DFT results

Formula; Space group; Method; Result
TaSi4C5; P3m1; PET-OMat-S (machine-learned potential); "G_Hill 120.7 GPa; E_VRH 301.0 GPa; C11 400.7 GPa; C12 83.52 GPa; C13 95.74 GPa; C33 436.5 GPa"
trigonal Ge₂Ga₂O₅; P-3m1; LDA; theoretical lowest direct band-gap energy E_dir 0.933 eV
tetragonal In₂AgLiSe₄; I-4; PBEsol; theoretical band-gap energy 0.76 eV
tetragonal AgPd₆Fe; P4/mmm; LDA; "D(E) averaged from about 0.2 eV below to about 0.2 eV above EF 1.082 states/eV per atom; electron spin polarization in an energy window around EF -26.09 %; largest atomic spin magnetic moment 3.188 Bohr magnetons"